We ran PBEsol on HSE06 geometries on the (Zn_Ga–Ca_Ga) defect complex in β-gallium(III) oxide (space group No. 12) (charge -1, spin 1/2, on the Ga site with 4 O at a mean 1.84 Å and the Ga site with 6 O at a mean 2.00 Å, about C1 symmetry, nucleus: Ca with 6 O at 2.18 to 2.32 Å, part of the defect, 2.24 Å from the atom with the most spin) (remark: the isotropic part lacks core polarization) and found that its isotropic ⁴³Ca hyperfine coupling a is 2.52 MHz and its anisotropic ⁴³Ca hyperfine constant b (A∥ = a + 2b) is -0.12 MHz.
We ran DD-PBE0 on HSE06 geometries on the (Ca_Al–B_Al) defect complex in wurtzite aluminum nitride (space group No. 186) (charge +1, spin 1, about C1 symmetry, nucleus: Ca with 5 N at 2.18 to 2.92 Å, part of the defect, 2.92 Å from the atom with the most spin) (remark: the isotropic part lacks core polarization) and found that its isotropic ⁴³Ca hyperfine coupling a is -8.67 MHz and its anisotropic ⁴³Ca hyperfine constant b (A∥ = a + 2b) is -3.36 MHz.
We ran PBEsol on HSE06 geometries on Al on Y's site next to Ca on Y's site in cubic Y2O3 (space group Ia-3) (charge 0, spin 1/2, on the Y site with 6 O at a mean 2.28 Å and the Y site with 6 O at a mean 2.28 Å, about C1 symmetry, nucleus: Ca with 6 O at 2.33 to 2.55 Å, part of the defect, 2.37 Å from the atom with the most spin) (remark: a lower, rearranged state exists; the isotropic part lacks core polarization) and found that its isotropic ⁴³Ca hyperfine coupling a is 2.08 MHz and its anisotropic ⁴³Ca hyperfine constant b (A∥ = a + 2b) is -0.14 MHz.
When the (In_Ga–Ca_Ga) defect complex in wurtzite gallium(III) nitride (charge +1, spin 1, about Cs symmetry, nucleus: Ca with 5 N at 2.19 to 2.90 Å, part of the defect, 2.26 Å from the atom with the most spin) is calculated with DD-PBE0 on HSE06 geometries (remark: the isotropic part lacks core polarization), the isotropic ⁴³Ca hyperfine coupling a is -9.12 MHz and the anisotropic ⁴³Ca hyperfine constant b (A∥ = a + 2b) is 2.94 MHz.